Crystal & Space group & System & Method & Remark & Result \\
\hline
CaAl₂Si₂ (calcium aluminum silicide) & P-3m1, No. 164 & neutral Ca monovacancy, biaxial ε_∥ = +1% on (0001), 30 atoms/cell & DFT-PBE & - & electronic density of states near the Fermi level (within about 0.4 eV) 0.247 states/eV per atom \\
HfZrBr₃Cl₃ & P31m, No. 157 & Se substitutional on Cl, x_Se = 16.7% & PBE+D3(BJ) & - & electronic density of states near the Fermi level (within about 0.4 eV) 0.134 states/eV per atom \\
Zr4TiN5 & R-3m & S substituting for N (site 2 of 3), 20% S & DFT (LDA) & - & electronic density of states near the Fermi level (within about 0.4 eV) 0.433 states/eV per atom \\
SnSiGe₂ & P-4m2, No. 115 & - & DFT-PBEsol & - & electronic density of states near the Fermi level (within about 0.4 eV) 0.060 states/eV per atom; VRH shear modulus G 40.79 GPa; VRH Young's modulus 101.0 GPa; ΔE_mix vs. F-43m SiGe and F-43m SnGe 43.21 meV per atom \\
TiMoS₃Se & P3m1, No. 156 & - & PBE+D3(BJ) & doubtful & electronic density of states near the Fermi level (within about 0.4 eV) 0.272 states/eV per atom \\
Au₅CuSn₆ intermetallic & P-3m1, No. 164 & - & DFT (LDA) & doubtful & electronic density of states near the Fermi level (within about 0.4 eV) 0.335 states/eV per atom \\
Pd₆TeSe₅ & R32, No. 155 & - & DFT-PBEsol & - & electronic density of states near the Fermi level (within about 0.4 eV) 0.540 states/eV per atom; ΔE_mix vs. P63/mmc PdSe and P63/mmc PdTe 8.260 meV per atom \\
Au₅Sb (gold antimonide) & R32, No. 155 & Si substitutional on Sb, 1/4 substitution & DFT-PBEsol & doubtful & electronic density of states near the Fermi level (within about 0.4 eV) 0.288 states/eV per atom \\
Pd₅Pt₇Zn₂Al₂ intermetallic & I-42m, No. 121 & - & DFT (r2SCAN) & - & electronic density of states near the Fermi level (within about 0.4 eV) 0.715 states/eV per atom \\
NbMoPd₂Si₂ (niobium molybdenum palladium silicide) & Pmn2₁, No. 31 & neutral Si monovacancy (next to 2 Mo, 3 Nb and 4 Pd), supercell of 24 atoms & DFT-PBE & - & electronic density of states near the Fermi level (within about 0.4 eV) 0.582 states/eV per atom \\
Al₂B₂AsP₂Sb & P1, No. 1 & - & DFT-PBEsol & - & electronic density of states near the Fermi level (within about 0.4 eV) 0.160 states/eV per atom; ΔE_mix vs. Cm Al₂B₂As₃Sb and Cm Al₂B₂P₃Sb -3.697 meV per atom \\
Bi2Se & P-3m1 & Fe substituting for Bi (site 3 of 4), 12.5% Fe & rSCAN & - & electronic density of states near the Fermi level (within about 0.4 eV) 0.497 states/eV per atom; spin polarisation in the vicinity of the Fermi level -13.82 %; total spin magnetic moment of the cell 2.873 μ_B; maximum site-projected spin moment 2.865 μ_B \\
Hf₃TaSi₈ (hafnium tantalum silicide) & C222, No. 21 & - & DFT (LDA) & - & electronic density of states near the Fermi level (within about 0.4 eV) 0.247 states/eV per atom \\
TaNbCN & P3m1, No. 156 & O substitutional on N, 11.1% O-doped, under -0.5% (0001) epitaxial strain & rev-vdW-DF2 & - & electronic density of states near the Fermi level (within about 0.4 eV) 0.379 states/eV per atom \\
TaV₃Nb₂N₆ (tantalum vanadium niobium nitride) & P-6, No. 174 & - & TPSS & - & electronic density of states near the Fermi level (within about 0.4 eV) 0.264 states/eV per atom; ΔE_mix vs. P-62m Ta₂NbN₃ and P-62m V₂NbN₃ -6.789 meV per atom \\
Ge₃C & P3m1, No. 156 & - & PBE+D3(BJ) & doubtful & electronic density of states near the Fermi level (within about 0.4 eV) 0.154 states/eV per atom \\
TaWSe₄ (tantalum tungsten selenide) & P-3m1, No. 164 & neutral Ta monovacancy, supercell of 36 atoms & rev-vdW-DF2 & - & electronic density of states near the Fermi level (within about 0.4 eV) 0.361 states/eV per atom \\
Zr₆CoGa₂ intermetallic & P-62m, No. 189 & - & DFT-PBE & - & electronic density of states near the Fermi level (within about 0.4 eV) 1.034 states/eV per atom \\
AlB₂P₂As & Cm, No. 8 & Ge substitutional on P (4-fold site), at a (10-10) biaxial strain of +3% (ordered structure's axes), site fraction 1/8 & PBE+D3 & - & electronic density of states near the Fermi level (within about 0.4 eV) 0.181 states/eV per atom \\
Hf₄Ni₇Ge₆ (hafnium nickel germanide) & Im-3m, No. 229 & Pd substitutional on Ni (6-fold site), x_Pd = 14.3% & DFT-PBEsol & - & electronic density of states near the Fermi level (within about 0.4 eV) 0.717 states/eV per atom \\
tetragonal Pt₃Al & P4/mbm, No. 127 & Sn substitutional on Al, x_Sn = 12.5% & DFT-PBEsol & doubtful: the average over energy may be far from the value at the Fermi level itself, and can even change the other way & electronic density of states near the Fermi level (within about 0.4 eV) 0.511 states/eV per atom \\
TaSiC₂ & R3m, No. 160 & neutral Ta monovacancy, supercell of 28 atoms & DFT-PBEsol & - & electronic density of states near the Fermi level (within about 0.4 eV) 0.245 states/eV per atom \\
NiSi2 & Fm-3m & neutral N interstitial, 24-atom cell & DFT-PBE & - & electronic density of states near the Fermi level (within about 0.4 eV) 0.278 states/eV per atom \\
MgPt2In3 & R3m & Pd substituting for Pt (next to 5 In and 3 Mg), 1 in 8 & DFT-PBE & - & electronic density of states near the Fermi level (within about 0.4 eV) 0.380 states/eV per atom \\
Zr₂S₃Te & P3m1, No. 156 & neutral S monovacancy (site 1 of 3), supercell of 24 atoms & PBE+D3(BJ) & - & electronic density of states near the Fermi level (within about 0.4 eV) 0.383 states/eV per atom \\
Ti₂VCN₂ & P3m1, No. 156 & - & DFT-PBE & - & electronic density of states near the Fermi level (within about 0.4 eV) 0.446 states/eV per atom \\
NbLi intermetallic & Pm-3m, No. 221 & - & DFT-PBEsol & - & electronic density of states near the Fermi level (within about 0.4 eV) 0.647 states/eV per atom \\
NaLi₆Sc intermetallic & R-3m, No. 166 & Zn substitutional on Li (next to 4 Li, 1 Na and 3 Sc), 1/24 substitution & DFT-PBEsol & - & electronic density of states near the Fermi level (within about 0.4 eV) 0.764 states/eV per atom \\
rocksalt LaSb & Fm-3m, No. 225 & - & DFT-PBEsol & - & electronic density of states near the Fermi level (within about 0.4 eV) 0.183 states/eV per atom \\
FeCoSi (iron cobalt silicide) & P-3m1, No. 164 & with -1.2% equibiaxial strain parallel to (0001) in the ordered crystal's frame & WC & - & electronic density of states near the Fermi level (within about 0.4 eV) 0.681 states/eV per atom; spin polarisation in the vicinity of the Fermi level -15.19 %; maximum site-projected spin moment 2.636 μ_B \\
Ta₂AsP & P-6m2, No. 187 & neutral Ta monovacancy, supercell of 36 atoms & DFT-PBEsol & - & electronic density of states near the Fermi level (within about 0.4 eV) 0.374 states/eV per atom \\
NbMoSe₄ (niobium molybdenum selenide) & P-6m2, No. 187 & neutral Se monovacancy (next to 3 Mo), supercell of 24 atoms & GFN1-xTB (tight binding) & doubtful: it relaxed to a cell whose proportions differ from the given one's by over 8% & electronic density of states near the Fermi level (within about 0.4 eV) 0.645 states/eV per atom \\